(100) germanium with a 2×1 dimer reconstruction and every dimer atom singly F-terminated, etch step (*Ge)2(*GeF)GeF + NH3(g) → (*Ge)2(*GeF)Ge(NH2) + HF(g) (NH3 replacing F), 1.28 nm² cell by r2SCAN+rVV10 => change in the cell's outward dipole (after the step, with any gaseous product gone, from the surface before the step) 0.39 e Å
H-passivated Si(001)-2×1, reaction GeH3SiH3(g) + H* → SiH3* + GeH4(g) (exchange with a surface group; the molecule's Si atom gives one of its own H atoms to the leaving group, and takes the surface's) at a surface Si atom, 2.36 nm² cell by r2SCAN+rVV10 => change in the cell's outward dipole (at the transition state, from the surface before the step) 0.35 e Å, Hirshfeld charge of the reacting Ge atom (at the transition state) 0.31 e, change in the cell's outward dipole (after the step, with any gaseous product gone, from the surface before the step) -0.01 e Å
(101)-oriented alpha-cristobalite SiO2 with a silanol number of 4.9 OH/nm2 (all single silanols), reaction O-AlMe(OiPr)* + OH → O-Al(OiPr)(CH2)* + H2O (hydrogen abstraction by a radical; following O-H* + AlMe2(OiPr) → O-AlMe(OiPr)* + CH4; the grafted Al is bonded to one O and one OH of the surface), 1.63 nm² cell by r2SCAN+rVV10 => change in the cell's outward dipole (after the step, with any gaseous product gone, from the surface before the step) 0.08 e Å